Q: What does r2SCAN+rVV10 give for the band of the O-H stretch of hydrogen-bonded OH bonded to Ta (one mode per cell) at the reacting site after the step Ta-O-H* + HfCl4 → Ta-O-HfCl3* + HCl (earlier: TaCl5 binds at O-H and loses Cl as HCl, then H2O replaces the grafted group's Cl with OH, releasing HCl (four times)) on α-cristobalite SiO2(101) with 4.9 single silanols per nm² (1.6 nm² cell) (remark: such values missed their lab check in r2SCAN+rVV10; the product may have lower forms)?
A: The harmonic wavenumber is 3438 cm-1 and the harmonic wavenumber with D in place of H is 2510 cm-1.

Q: What does PBEsol + Kubo-Greenwood give for randomly distributed Al_Ni substitutional defects in AlNi3 (Pm-3m) (5.8 defects per 100 total sites or 8% of Ni sites, initial moments parallel, no phonons, isotropic average, spin-up and spin-down conductivities summed) (remark: the extrapolation to zero broadening is over 20% unsure; spin mixing could raise it; spin-orbit coupling, which is left out, would probably raise it; any ferromagnetism of this host is weak, and may not be real)?
A: The residual resistivity is 52.4 μΩ cm and the residual resistivity per defect concentration is 9.1 μΩ cm per % of sites.